Calculated properties

| compound | space group | theory | result |
|---|---|---|---|
| TaCr2 | Fd-3m | HISS | density of electronic states g(E) within roughly 0.4 eV on either side of the Fermi level 0.513 states/eV per atom |
| CaCuMg | #14 | HSE | computed band gap Eg 0.00 eV |